According to transition-state theory with Eckart tunneling on PW6B95-D3(BJ)//ωB97X-D3(BJ), gas-phase ligand exchange between SiHCl$_{3}$ and Ga(CH$_{3}$)$_{3}$ to form SiHCl$_{2}$CH$_{3}$ and Ga(CH$_{3}$)$_{2}$Cl (remark: not checked against measurements) has a log10 of the rate constant in cm³ molecule⁻¹ s⁻¹ (100 °C, high-pressure limit) of -28.0, a log10 of the rate constant in cm³ molecule⁻¹ s⁻¹ (200 °C, high-pressure limit) of -25.3, a log10 of the rate constant in cm³ molecule⁻¹ s⁻¹ (300 °C, high-pressure limit) of -23.5 and a log10 of the rate constant in cm³ molecule⁻¹ s⁻¹ (400 °C, high-pressure limit) of -22.2. At the transition-state theory with Eckart tunneling on ωB97M-V//ωB97X-D3(BJ) level, Ta(CH$_{3}$O)$_{2}$Cl$_{3}$ + CH$_{3}$OH → Ta(CH$_{3}$O)$_{3}$Cl$_{2}$ + HCl (gas-phase protonolysis) (remark: this method missed its lab check on rates; overstated, as the saddle lies below the reactants) shows a log10 of the rate constant in cm³ molecule⁻¹ s⁻¹ (100 °C, high-pressure limit) of -13.2, a log10 of the rate constant in cm³ molecule⁻¹ s⁻¹ (200 °C, high-pressure limit) of -13.4, a log10 of the rate constant in cm³ molecule⁻¹ s⁻¹ (300 °C, high-pressure limit) of -13.5 and a log10 of the rate constant in cm³ molecule⁻¹ s⁻¹ (400 °C, high-pressure limit) of -13.6. At the transition-state theory with Eckart tunneling on PW6B95-D3(BJ)//ωB97X-D3(BJ) level, the gas-phase addition MoO2(acac)2 + BCl3 → MoO(BCl2O)(acac)2Cl (acac: acetylacetonate) (remark: not checked against measurements; overstated, as the saddle lies below the reactants; may be far slower at low pressure) shows a log10 of the rate constant in cm³ molecule⁻¹ s⁻¹ (100 °C, high-pressure limit) of -15.2, a log10 of the rate constant in cm³ molecule⁻¹ s⁻¹ (200 °C, high-pressure limit) of -15.4, a log10 of the rate constant in cm³ molecule⁻¹ s⁻¹ (300 °C, high-pressure limit) of -15.5 and a log10 of the rate constant in cm³ molecule⁻¹ s⁻¹ (400 °C, high-pressure limit) of -15.6. At the transition-state theory with Eckart tunneling on r2SCAN-D4//ωB97X-D3(BJ) level, WH$_{2}$Cl$_{3}$ + H$_{2}$ → WH$_{3}$Cl$_{2}$ + HCl (gas-phase protonolysis) (remark: the same calculation in ωB97M-V missed its lab check on rates; a structure keeps a stray imaginary mode; strong spin-orbit coupling is left out) shows a log10 of the rate constant in cm³ molecule⁻¹ s⁻¹ (100 °C, high-pressure limit) of -25.5, a log10 of the rate constant in cm³ molecule⁻¹ s⁻¹ (200 °C, high-pressure limit) of -22.7, a log10 of the rate constant in cm³ molecule⁻¹ s⁻¹ (300 °C, high-pressure limit) of -20.9 and a log10 of the rate constant in cm³ molecule⁻¹ s⁻¹ (400 °C, high-pressure limit) of -19.7. At the transition-state theory with Eckart tunneling on r2SCAN-D4//ωB97X-D3(BJ) level, gas-phase ligand exchange between W(CH$_{3}$)$_{6}$ and Si$_{2}$H$_{6}$ to form WH(CH$_{3}$)$_{5}$ and CH$_{3}$SiH$_{2}$SiH$_{3}$ (remark: not checked against measurements) shows a log10 of the rate constant in cm³ molecule⁻¹ s⁻¹ (100 °C, high-pressure limit) of -24.5, a log10 of the rate constant in cm³ molecule⁻¹ s⁻¹ (200 °C, high-pressure limit) of -22.7, a log10 of the rate constant in cm³ molecule⁻¹ s⁻¹ (300 °C, high-pressure limit) of -21.5 and a log10 of the rate constant in cm³ molecule⁻¹ s⁻¹ (400 °C, high-pressure limit) of -20.7. At the transition-state theory with Eckart tunneling on ωB97M-V//ωB97X-D3(BJ) level, Pt(CH$_{3}$O)(CH$_{3}$)(CO)$_{2}$ + CH$_{3}$OH → Pt(CH$_{3}$O)$_{2}$(CO)$_{2}$ + CH$_{4}$ (gas-phase protonolysis) (remark: this method missed its lab check on rates) shows a log10 of the rate constant in cm³ molecule⁻¹ s⁻¹ (100 °C, high-pressure limit) of -41.3, a log10 of the rate constant in cm³ molecule⁻¹ s⁻¹ (200 °C, high-pressure limit) of -35.8, a log10 of the rate constant in cm³ molecule⁻¹ s⁻¹ (300 °C, high-pressure limit) of -32.1 and a log10 of the rate constant in cm³ molecule⁻¹ s⁻¹ (400 °C, high-pressure limit) of -29.5. At the transition-state theory with Eckart tunneling on r2SCAN-D4//ωB97X-D3(BJ) level, AlH(CH$_{3}$)$_{2}$(g) + CH$_{3}$C(O)OH(g) → AlH(CH$_{3}$C(O)O)(CH$_{3}$)(g) + CH$_{4}$(g) (remark: the same calculation in ωB97M-V missed its lab check on rates; in ωB97M-V at 300 °C it's limited by collisions, so only an upper bound; overstated, as the saddle lies below the reactants) shows a log10 of the rate constant in cm³ molecule⁻¹ s⁻¹ (100 °C, high-pressure limit) of -9.4, a log10 of the rate constant in cm³ molecule⁻¹ s⁻¹ (200 °C, high-pressure limit) of -9.3, a log10 of the rate constant in cm³ molecule⁻¹ s⁻¹ (300 °C, high-pressure limit) of -9.3 and a log10 of the rate constant in cm³ molecule⁻¹ s⁻¹ (400 °C, high-pressure limit) of -9.3. At the transition-state theory with Eckart tunneling on PBE0-D3(BJ)//ωB97X-D3(BJ) level, the gas-phase silylation MoOCl3 + Si2Cl6 → MoO(SiCl3)Cl2 + SiCl4 (remark: not checked against measurements) shows a log10 of the rate constant in cm³ molecule⁻¹ s⁻¹ (100 °C, high-pressure limit) of -39.4, a log10 of the rate constant in cm³ molecule⁻¹ s⁻¹ (200 °C, high-pressure limit) of -34.5, a log10 of the rate constant in cm³ molecule⁻¹ s⁻¹ (300 °C, high-pressure limit) of -31.3 and a log10 of the rate constant in cm³ molecule⁻¹ s⁻¹ (400 °C, high-pressure limit) of -29.1. At the transition-state theory with Eckart tunneling on ωB97M-V//ωB97X-D3(BJ) level, the gas-phase oxidative addition Ru(acac)2(CO) + CH3CH2I → Ru(C2H5)(acac)2I(CO) (acac: acetylacetonate) (remark: this method missed its lab check on rates; part of the path wasn't followed, so the barrier may be higher; may be far slower at low pressure; backside and radical paths weren't searched) shows a log10 of the rate constant in cm³ molecule⁻¹ s⁻¹ (100 °C, high-pressure limit) of -28.1, a log10 of the rate constant in cm³ molecule⁻¹ s⁻¹ (200 °C, high-pressure limit) of -25.4, a log10 of the rate constant in cm³ molecule⁻¹ s⁻¹ (300 °C, high-pressure limit) of -23.7 and a log10 of the rate constant in cm³ molecule⁻¹ s⁻¹ (400 °C, high-pressure limit) of -22.4. According to transition-state theory with Eckart tunneling on PBE0-D3(BJ)//ωB97X-D3(BJ), the vapor-phase protonolysis of Zr(N(CH$_{3}$)$_{2}$)4 with CH$_{3}$OH, yielding Zr(N(CH$_{3}$)$_{2}$)3(CH$_{3}$O) + HN(CH$_{3}$)$_{2}$ (remark: the same calculation in ωB97M-V missed its lab check on rates; overstated, as the saddle lies below the reactants) has a log10 of the rate constant in cm³ molecule⁻¹ s⁻¹ (100 °C, high-pressure limit) of -10.0, a log10 of the rate constant in cm³ molecule⁻¹ s⁻¹ (200 °C, high-pressure limit) of -11.0, a log10 of the rate constant in cm³ molecule⁻¹ s⁻¹ (300 °C, high-pressure limit) of -11.6 and a log10 of the rate constant in cm³ molecule⁻¹ s⁻¹ (400 °C, high-pressure limit) of -12.0. According to transition-state theory with Eckart tunneling on PW6B95-D3(BJ)//ωB97X-D3(BJ), MoF$_{5}$ + HCOOH → Mo(HCOO)F$_{4}$ + HF (gas-phase protonolysis) (remark: the same calculation in ωB97M-V missed its lab check on rates; a lower saddle may exist; overstated, as the saddle lies below the reactants) has a log10 of the rate constant in cm³ molecule⁻¹ s⁻¹ (100 °C, high-pressure limit) of -14.0, a log10 of the rate constant in cm³ molecule⁻¹ s⁻¹ (200 °C, high-pressure limit) of -14.1, a log10 of the rate constant in cm³ molecule⁻¹ s⁻¹ (300 °C, high-pressure limit) of -14.1 and a log10 of the rate constant in cm³ molecule⁻¹ s⁻¹ (400 °C, high-pressure limit) of -14.1. According to transition-state theory with Eckart tunneling on PBE0-D3(BJ)//ωB97X-D3(BJ), the gas-phase protolysis TaH2(NH2)Cp2 + NH3 → TaH(NH2)2Cp2 + H2 (remark: the same calculation in ωB97M-V missed its lab check on rates) has a log10 of the rate constant in cm³ molecule⁻¹ s⁻¹ (100 °C, high-pressure limit) of -30.0, a log10 of the rate constant in cm³ molecule⁻¹ s⁻¹ (200 °C, high-pressure limit) of -26.4, a log10 of the rate constant in cm³ molecule⁻¹ s⁻¹ (300 °C, high-pressure limit) of -24.0 and a log10 of the rate constant in cm³ molecule⁻¹ s⁻¹ (400 °C, high-pressure limit) of -22.3. At the transition-state theory with Eckart tunneling on CCSD(T)//ωB97X-D3(BJ) level, the gas-phase protolysis WF3I3 + HI → WF2I4 + HF (remark: the same calculation in ωB97M-V missed its lab check on rates; its basis overbinds saddles with such heavy atoms, so the barrier is probably too low) shows a log10 of the rate constant in cm³ molecule⁻¹ s⁻¹ (100 °C, high-pressure limit) of -24.9, a log10 of the rate constant in cm³ molecule⁻¹ s⁻¹ (200 °C, high-pressure limit) of -22.7, a log10 of the rate constant in cm³ molecule⁻¹ s⁻¹ (300 °C, high-pressure limit) of -21.2 and a log10 of the rate constant in cm³ molecule⁻¹ s⁻¹ (400 °C, high-pressure limit) of -20.1. At the transition-state theory with Eckart tunneling on PW6B95-D3(BJ)//ωB97X-D3(BJ) level, Sn(CH$_{3}$)$_{2}$Cl$_{2}$ + HCl → Sn(CH$_{3}$)Cl$_{3}$ + CH$_{4}$ (gas-phase protonolysis) (remark: the same calculation in ωB97M-V missed its lab check on rates) shows a log10 of the rate constant in cm³ molecule⁻¹ s⁻¹ (100 °C, high-pressure limit) of -29.1, a log10 of the rate constant in cm³ molecule⁻¹ s⁻¹ (200 °C, high-pressure limit) of -25.8, a log10 of the rate constant in cm³ molecule⁻¹ s⁻¹ (300 °C, high-pressure limit) of -23.6 and a log10 of the rate constant in cm³ molecule⁻¹ s⁻¹ (400 °C, high-pressure limit) of -22.0. According to transition-state theory with Eckart tunneling on PW6B95-D3(BJ)//ωB97X-D3(BJ), SnHCl + H$_{2}$ → SnH$_{2}$ + HCl (gas-phase protonolysis) (remark: the same calculation in ωB97M-V missed its lab check on rates) has a log10 of the rate constant in cm³ molecule⁻¹ s⁻¹ (100 °C, high-pressure limit) of -27.4, a log10 of the rate constant in cm³ molecule⁻¹ s⁻¹ (200 °C, high-pressure limit) of -24.0, a log10 of the rate constant in cm³ molecule⁻¹ s⁻¹ (300 °C, high-pressure limit) of -21.8 and a log10 of the rate constant in cm³ molecule⁻¹ s⁻¹ (400 °C, high-pressure limit) of -20.2. According to transition-state theory with Eckart tunneling on PW6B95-D3(BJ)//ωB97X-D3(BJ), gas-phase ligand exchange between Ga(CH$_{3}$)$_{3}$ and SiCl(CH$_{3}$)$_{3}$ to form Ga(CH$_{3}$)$_{2}$Cl and Si(CH$_{3}$)$_{4}$ (remark: not checked against measurements) has a log10 of the rate constant in cm³ molecule⁻¹ s⁻¹ (100 °C, high-pressure limit) of -32.9, a log10 of the rate constant in cm³ molecule⁻¹ s⁻¹ (200 °C, high-pressure limit) of -29.2, a log10 of the rate constant in cm³ molecule⁻¹ s⁻¹ (300 °C, high-pressure limit) of -26.8 and a log10 of the rate constant in cm³ molecule⁻¹ s⁻¹ (400 °C, high-pressure limit) of -25.0.